Computed values

crystal & case & method & remark & result \\
\hline
densified vitreous SiO$_{2}$ & one CO molecule, at one cell's lowest site, centred 2.56 Å from the nearest atom of the undisturbed glass, closest contact C to O 2.69 Å, at rest & r2SCAN+rVV10 & the glass is a bond-switching model & Bader charge of the molecule -0.01 e; bond length in the molecule 1.136 Å; largest displacement of an atom of the glass 0.19 Å; strain energy of the glass 0.07 eV \\
porous OSG low-k dielectric (SiCOH) with Si:CH3 = 3:2 (represented by Si$_{27}$C$_{18}$O$_{45}$H$_{54}$) & one CO2 molecule, at one cell's lowest site, centred 2.5 Å from the nearest atom of the undisturbed glass, closest contact C to H 2.78 Å, at rest & r2SCAN+rVV10 & the glass is a bond-switching model & Bader charge of the molecule -0.01 e; longest bond length in the molecule 1.170 Å; largest displacement of an atom of the glass 0.36 Å; strain energy of the glass 0.03 eV \\